Within LAK on r2SCAN geometries, F-43m SiGe containing 7.3×10²⁰ cm⁻³ of B_Ge defects (3.12% of Ge sites) (ordered alloy, periodic array of neutral dopants, at the undoped r2SCAN lattice, no spin-orbit coupling) (remark: not checked against measurements) is found to have an rms hole–impurity matrix element times supercell volume at momentum transfer 0.57 Å⁻¹, 0.34 eV from the band edge of 42 eV Å³.

F-43m InAs containing 6.6×10²⁰ cm⁻³ of Zn_In defects (3.7% of In sites) (periodic array of neutral dopants, at the undoped r2SCAN+rVV10 lattice, no spin-orbit coupling) was studied in r2SCAN (remark: not checked against measurements), where its rms hole–impurity matrix element times supercell volume at momentum transfer 0.60 Å⁻¹, 0.28 eV from the band edge equals 12 eV Å³.